Computed values

Formula & Symmetry & Case & Theory & Remark & Result \\
\hline
tetragonal Cu₂AlBSe₄ & No. 82 & Ni(B), 1 in every 4 substituted & r2SCAN+rVV10 & - & total spin moment per cell 3 μ_B; maximum atom-resolved spin moment 1.306 μ_B \\
chalcopyrite-type zinc tin antimonide & - & substitutional vanadium on the tin site, with 10% vanadium & r2SCAN meta-GGA & - & unit-cell parameter a 6.295 Å; c lattice constant 12.59 Å; average distance from the dopant site to its 4 nearest neighbors 2.684 Å; ΔV/V (per-atom volumes) -1.128 % \\
In2Al2N3P & Pm & neutral In-on-P antisite, 32-atom cell, from the pure elements & HSE06 hybrid DFT & doubtful: it includes the strain energy of another functional's geometry & energy of formation 1.5 eV \\
tetragonal IrNi₃CuAl₅ & No. 99 & - & DFT (PBEsol) & - & E_f -0.6 eV atom⁻¹ \\
SrScP & - & (100)-oriented film, ca. 10 Å thick, in the ordered crystal's own setting, outermost Sc sites occupied by Sn & vdW-DF3-opt1 & - & density of states N(E) averaged over approximately EF ± 0.2 eV 0.867 states/eV per atom \\
monoclinic InAlAsSb & No. 8 & V(Sb)⁰ (site 4 of 4), vs. pure elements, 32 atoms/cell & HSE06 hybrid DFT & doubtful: it includes the strain energy of another functional's geometry & energy of formation 2.6 eV \\
AlB2-type tantalum diboride & No. 191 & Hf(Ta), 1 in every 8 substituted & HSE06 hybrid DFT & - & density of states N(E) averaged over approximately EF ± 0.4 eV 0.267 states/eV per atom \\
Pt6Ni5Si & C2/m & Ag substituting for Ni (site 3 of 3), 1 in 15 & SCAN+rVV10 & - & spin polarization near EF -41.01 %; maximum atom-resolved spin moment 1.217 μ_B \\